Calculated properties

Within DFT-r2SCAN, HfRh7As2 in #139 is found to have a n(Hf 5d) per atom summed over filled states of 2.8, an EF-referenced center of mass of the occupied Hf 5d partial DOS of -2.78 eV, a n(Rh 4d) per atom summed over filled states of 8.3, an EF-referenced center of mass of the occupied Rh 4d partial DOS of -2.56 eV, a n(As 4s) per atom summed over filled states of 1.5 and an EF-referenced center of mass of the occupied As 4s partial DOS of -12.70 eV.

CsCu3TiSe4 in #11 was studied in r2SCAN+rVV10, where its n(Se 4p) per atom summed over filled states equals 4.8 and its Se 4p-band center vs. VBM (occupied states) equals -3.24 eV.